{"formula": "zinc-blende boron monophosphide", "case": "hafnium dopant on a boron site (Hf_B)", "xc": "DD-RSH-CAM", "remark": "this charge state isn't settled", "nearest-neighbor Hf-P distance (charge state +1) [Å]": 2.30, "off-center displacement of Hf (charge state +1) [Å]": 0.90, "nearest-neighbor Hf-P distance (charge state 0) [Å]": 2.31, "off-center displacement of Hf (charge state 0) [Å]": 0.98}